Simulation summary

TaRu5Si4 (#123), -1.5% biaxial strain parallel to (110) by r2SCAN → strain normal to the (110) plane 1.600 %
Nb2Co (I4/mcm), +1.5% biaxial strain in the (110) plane by r2SCAN → strain normal to the (110) plane -1.902 %
Fe2CoPtNi2 (#99), -1.6% biaxial strain parallel to (110) by r2SCAN → strain normal to the (110) plane 2.535 %
In2Al2PAs3 (P-4m2), +2% biaxial strain in the (110) plane by HSE06 → strain normal to the (110) plane -2.043 %
AgInTe2 (I-42m), -1% biaxial strain in the (110) plane by r2SCAN → strain normal to the (110) plane 0.160 %
Ba2SrLa3Ca6 (I4mm), -1.5% biaxial strain in the (110) plane by r2SCAN → strain normal to the (110) plane 1.649 %
tetragonal strontium hafnium oxide, -1.5% biaxial strain parallel to (110) by r2SCAN → strain normal to the (110) plane 0.829 %
Y3Ru2Ni (#123), -1% biaxial strain parallel to (110) by r2SCAN → strain normal to the (110) plane 0.868 %
chalcopyrite lithium indium ditelluride, +0.8% biaxial strain parallel to (110) by r2SCAN → strain normal to the (110) plane -0.658 %
AZTS (#121), -0.5% biaxial strain parallel to (110) by HSE06 → strain normal to the (110) plane 0.444 %
IrO2 (P42/mnm), -3.6% biaxial strain in the (110) plane by r2SCAN → strain normal to the (110) plane 2.188 %
Sr2AlO3H (#107), +1.5% biaxial strain parallel to (110) by r2SCAN → strain normal to the (110) plane -0.434 %
RbMgBi (P4/nmm), -0.75% biaxial strain in the (110) plane by HSE06 → strain normal to the (110) plane 0.337 %
zircon (ZrSiO4), +1.5% biaxial strain parallel to (110) by r2SCAN → strain normal to the (110) plane -1.774 %
B3N2P (#119), +0.75% biaxial strain parallel to (110) by r2SCAN → strain normal to the (110) plane -0.325 %
BaMgAsBr (#129), +2% biaxial strain parallel to (110) by r2SCAN → strain normal to the (110) plane -0.975 %